{"formula": "Y2Ir3Ga", "sg": "P63/mmc", "case": "Zn_Ga, on 1 of 6 sublattice sites", "xc": "r2SCAN+SOC", "substitution energy E_sub [eV]": 0.69}
{"formula": "Pt3Au", "sg": "Pmmm", "case": "neutral V_Pt (next to 2 Au and 10 Pt), 32-atom host supercell, Pt-rich regime", "xc": "PBEsol", "energy of formation [eV]": 0.97}
{"formula": "Ni4Ag3In3", "sg": "P-3m1", "case": "Pb_In (11-fold site), on 1 of 9 sublattice sites", "xc": "r2SCAN", "unit-cell parameter a [Å]": 4.299, "c-axis length [Å]": 10.45, "doped-site bond distance d_avg, averaged over the 11 nearest neighbours [Å]": 2.888, "atomic volume change ΔΩ/Ω_0 [%]": 0.665}
{"formula": "TiMoC2", "sg": "R-3m", "case": "Pb_Mo, on 1 of 7 sublattice sites", "xc": "WC", "remark": "doubtful: it includes the strain energy of another functional's geometry", "substitution energy E_sub [eV]": 7.30}
{"formula": "Zr4CSb2As", "sg": "P-3m1", "case": "(11-20) surface, 5.4 Å film", "xc": "PBEsol", "surface energy γ [J m⁻²]": 1.63}
{"formula": "Sc3Pd7", "sg": "C2/m", "case": "(100) surface, 21.1 Å film", "xc": "WC", "workfunction [eV]": 3.35}
{"formula": "Ti3TaSn2", "sg": "P-3m1", "case": "(10-10) surface, 8.1 Å film", "xc": "r2SCAN+SOC", "workfunction [eV]": 4.25}
{"formula": "(1 0 0)-oriented SrPd2P4 surface", "sg": "I4/mmm", "case": "13.8 Å thick layer", "xc": "LDA", "average DOS within approximately ±0.2 eV of the Fermi level [states/eV per atom]": 0.128}
{"formula": "keithconnite (Pd20Te7)", "case": "Cd_Pd (site 3 of 4), on 1 of 20 sublattice sites", "xc": "r2SCAN+rVV10", "substitution energy E_sub [eV]": 0.09}
{"formula": "half-Heusler lithium magnesium nitride", "case": "neutral V_N, 48-atom simulation cell, with respect to the elemental phases", "xc": "r2SCAN+rVV10", "remark": "doubtful: it includes the strain energy of another functional's geometry", "energy of formation [eV]": 5.38}
{"formula": "BaSn2O3", "sg": "Imma", "xc": "PBEsol", "mean atomic volume [Å³/atom]": 21.0}
{"formula": "Sc3Rh2Ag", "sg": "P4/mmm", "case": "neutral V_Ag, 24 atoms/cell", "xc": "r2SCAN", "average displacement of first-nearest-neighbor atoms away from the defect site [Å]": -0.010, "maximum host-atom displacement [Å]": 0.040}